1. Si3N4 (P6_3/m), isostructural with β-Si3N4, shear plane (01-10), shear direction [2-1-10], remaining stresses relaxed: r2SCAN meta-GGA separation of the silicon–nitrogen neighbours most extended by the load when sheared to 17.5% strain 1.782 angstrom, separation of the silicon–nitrogen neighbours most extended by the load when sheared to 19.2% strain 1.789 angstrom, separation of the silicon–nitrogen neighbours most extended by the load when sheared to 20.1% strain 1.791 angstrom